Simulation summary

Crystal; Space group; System; Functional; Result
ReSeS; P-1; As on Se's site; r2SCAN+rVV10, against HSE06's band edges; "defect's deepest level, from the nearer band edge 0.59 eV; defect's acceptor level, above the valence-band top 0.59 eV; defect's classical barrier to capture 3.42 eV; peak energy of the acceptor's emission 1.11 eV"
AlCo4Fe3; P4/mmm; -; DFT (r2SCAN); "largest atomic moment 3.07 μB; magnetisation 1.91 T; size of the spin polarisation at Fermi level 75 %; lead of parallel spins over the best other order 250 meV per magnetic atom"
InSe8Sn6; R-3; -; r2SCAN+rVV10; "density 5.57 g/cm³; energy above competing phases 122 meV/atom; cohesive energy 3.39 eV/atom; states at Fermi level 0.38 per eV per atom"
Bi4Rb2Se7; P2_1/m; -; DFT (r2SCAN); net moment 0.00 μB/atom